DFT results

Crystal  Symmetry  Case  Method  Remark  Anisotropic component (A∥ − A_iso)/2 of the ⁹¹Zr hyperfine tensor [MHz]
HfZrO4  #7  H_i-Al_Hf, polar orthorhombic phase, Hf and Zr in alternate (001) planes, charge -1, spin 1/2, about C1 symmetry, nucleus: Zr with 7 O at 2.06 to 2.48 Å, with the most spin  DD-PBE0 on HSE06 geometries  hardly checked against measurements for such a metal; this charge is never the stable one; the orbital term is left out, and may be large; the isotropic part lacks core polarization  -17.1
m-ZrO2  -  Mg_Zr-Cl_O, charge 0, spin 1/2, on the O site with 3 Zr at a mean 2.09 Å, about C1 symmetry, nucleus: Zr with 7 O at 2.09 to 2.21 Å and 1 Cl at 3.26 Å, 2.14 Å from the atom with the most spin  PBEsol on HSE06 geometries  this charge is never the stable one; the isotropic part lacks core polarization  -0.47